Crystal  System  Method  Remark  Core-level Ir 4f7/2 binding energy (from the Fermi level, calibrated to one measured line) [eV]  Core-level Ir 4f7/2 binding-energy shift (relative to the substrate's own line) [eV]
bare Ir(111) surface  surface Ir atom (bonded to H and 9 Ir, and to Si of the adsorbate; 0.1 Å above the adsorbate-free surface's top heavy atom; one of 2 alike) beside reacted SiH2Cl2 (split into Cl2Si (on Ir) and 2 × H (on Ir)), coverage 0.98 per nm²  RPBE ΔSCF on r2SCAN+rVV10 geometries  its lab check passed, but had no case like this; other products may be lower  60.61  -0.20